First-principles data

With LDA (VWN), we obtain for moissanite-6H (SiC) (initial symmetry P63mc) (remark: doubtful: it includes the strain energy of another functional's geometry) an energy relative to zinc blende of -1.04 meV/atom.